Computed values

Calculations on monoclinic RbCr5Te8 [C2/m] with DFT-HSE06 yield a computed gap of one spin of 1.42 eV.
With DFT-HSE06, we obtain for Cu2NpO4 [C2/m] a computed gap of one spin of 4.06 eV.